r²SCAN gives Sc3MgRh4 in R-3m a formation energy of -0.98 eV/atom.
r²SCAN predicts that NiZnAl4 intermetallic in I41/amd has a density of 4.02 g/cm³, an energy above competing phases of 8 meV/atom, a cohesive energy of 3.68 eV/atom and a states at Fermi level of 0.30 per eV per atom.
r²SCAN predicts that YHf2N2 in Immm has a volume of 15.4 Å³/atom.
r²SCAN gives silver magnesium indium selenide (AgMg2InSe4) in Pmn21 a volume of 27.1 Å³/atom.
r2SCAN+rVV10 predicts that copper mercury iodide (Cu3HgI3) in C2/m has a magnetic moment of 0.00 μB/atom.
r²SCAN gives YGa2 intermetallic in P6/mmm a density of 6.07 g/cm³, an energy above competing phases of -63 meV/atom, a cohesive energy of 4.04 eV/atom and a states at Fermi level of 0.36 per eV per atom.
r2SCAN+rVV10 gives tin phosphide (SnP) in I4mm a magnetic moment of 0.00 μB/atom.
AMSET without the carriers' screening of phonons (r2SCAN's bands fitted to HSE06's, with spin-orbit coupling) gives copper beryllium tin telluride (Cu2BeSnTe4) in I-4 a conductivity with 10¹⁹ holes per cm³ at 600 K by AMSET of 177 S/cm and a mobility with 10¹⁹ holes per cm³ at 600 K by AMSET of 110 cm²/(V s).
r2SCAN+rVV10 gives gallium aluminum nitride (Ga2AlN3) in Imm2 a magnetic moment of 0.00 μB/atom.
r²SCAN gives strontium calcium silicide (Sr3CaSi8) in R32 a shear modulus of 33 GPa and a Young's modulus of 84 GPa.
r²SCAN gives HfRh2 intermetallic in Pnma a formation energy of -0.87 eV/atom.
r2SCAN+U gives Magnéli phase W10O29 a density of 7.08 g/cm³, an energy above competing phases of 8 meV/atom and a states at Fermi level of 0.09 per eV per atom. In the lab, it shows a density of 7.15 g/cm³ (β-tungsten oxide (WO2.9), monoclinic).
r2SCAN+rVV10 gives YSCl in Pmmn a formation energy of -2.55 eV/atom.
r²SCAN predicts that strontium indium nitride (Sr6In2N) in P-1 has a largest atomic moment of 0.20 μB, a magnetisation of 0.00 T, a size of the spin polarisation at Fermi level of 0.00 % and a lead of parallel spins over the best other order of -30 meV per magnetic atom.
HSE06, with r2SCAN's spin-orbit correction predicts that Mg2Te3O8 in C2/c has a calculated band gap in the photodiode of 4.90 eV.
r2SCAN, for the best-conducting or the mean polarisation predicts that MnRhZn6 intermetallic in P4/mmm (remark: above a zero of ε1 at 2.91 eV that is too damped to count) has an energy of the lowest plasmon for the best-conducting or the mean polarisation of 14.43 eV.
an independent-particle absorption spectrum (r2SCAN+U, shifted to HSE06's gap) gives barium ruthenium oxide (Ba3Ru2O9) in C2/c (gap: HSE06, wavelength: 589, thickness: 30) a calculated height of the onset of absorption above the band gap of 0.05 eV, a refractive index at 589 nm of 2.29 and a birefringence at 589 nm of 0.190.
r²SCAN predicts that the (11-20) facet of ScVNi2Sn2 intermetallic in R3m (spin-unpolarized) has a surface energy of 1.83 J/m2.
r2SCAN+U gives CdFe2(AsO4)2(OH)2 in P21/c a largest atomic moment of 3.98 μB, a magnetisation of 0.00 T and a lead of parallel spins over the best other order of -49 meV per magnetic atom.
r²SCAN predicts that barium strontium cerium oxide (BaSrCe2O6) in Pmc21 has a volume of 16.6 Å³/atom.
r²SCAN predicts that SmPtSn intermetallic in P-62m has a bulk modulus of 114 GPa.
HSE06 with 50% exact exchange gives HgI7 in P-1 (share: 50) a band gap by HSE06 with 50% exact exchange of 0.00 eV.
r²SCAN gives Sc3Mg2Pd3 in P4mm a magnetic moment of 0.00 μB/atom.
r²SCAN gives silver beryllium tin selenide (Ag2BeSnSe4) in I-4 a shear modulus of 17 GPa and a Young's modulus of 48 GPa.
the Boltzmann equation for a metal (r2SCAN, scaled by Ziman's formula, with PBEsol's spin-orbit correction) gives Hf2Pd intermetallic in I4/mmm a phonon-limited resistivity at 77 K by Ziman's formula in r2SCAN, with any correction for spin-orbit coupling of 3.59 μΩ cm.
r2SCAN+U predicts that NiPdF6 in R-3 has a free path beyond which half of the heat is carried at 300 K by the Boltzmann equation in r2SCAN+U of 37.5 nm and a share of the heat-carrying phonons' scattering that is by four-phonon collisions at 300 K by the Boltzmann equation in r2SCAN+U of 7.0 %.
r²SCAN predicts that scandium aluminum oxide (Sc3AlO6) in Cmc21 has a lattice thermal conductivity in its best direction at 300 K by the Boltzmann equation in r2SCAN of 5.76 W/(m K).
r2SCAN+U, with HSE06's ε∞ predicts that Ni-diopside (CaNiSi2O6) has a highest vibration at Γ, with the longitudinal shift of 1128 cm⁻¹.
phonons alone in r2SCAN, at 300 K gives MgAl in P4/mmm a mean free path of electrons at 300 K in r2SCAN of 16.7 nm.
r2SCANh gives sodium osmium oxide (Na2OsO4) in P-62m a calculated least direct gap of 1.55 eV, a density of 6.11 g/cm³ and an energy above competing phases of 10 meV/atom.
r²SCAN gives zirconium ruthenium oxide (Zr6RuO) in P-1 a bulk modulus of 129 GPa.
Meep, on r2SCAN gives NiAuIn4 intermetallic in P4/mmm a contrast of the mask's dense lines of 93.6 % and a mask's difference in best focus between two pitches of 16.4 nm.